Simulation summary

When H2 adsorbed on β-Si3N4(0001) with 6.0 OH and 6.0 NH per nm², carrying the product of O-H* + RuCp2 → O-Ru(C5H5)* + CpH (supercell area of 1.50 nm²) is calculated with r2SCAN+rVV10 (remark: not checked against measurements; the slab has a lower form), the adsorption energy of the intact molecule, negative when bound is -0.58 eV. When the reaction NiCp2 → C10H9Ni* + H* (by C-H scission; NiCp2 = bis(cyclopentadienyl)nickel) at a full inhibitor layer of (dimethylamino)trimethylsilane (bound by SiMe3(NMe2) → SiC5H14N* + ½ H2; 1.9 per nm²) on bare Ru(0001) (1.57 nm² cell, gas at 10 Pa) is calculated with transition-state theory on r2SCAN+rVV10 (remark: not checked against measurements; assumes that the H is carried off; from a constrained structure, not a true saddle; the inhibitors move aside, over an unknown barrier; the top may be a constrained point on the way into the layer; with estimated vibrations), the log10 of net reaction events per site per second at 150 °C, disregarding competing reactions is -4.6, the log10 of net reaction events per site per second at 250 °C, disregarding competing reactions is -3.9 and the log10 of net reaction events per site per second at 350 °C, disregarding competing reactions is -3.3.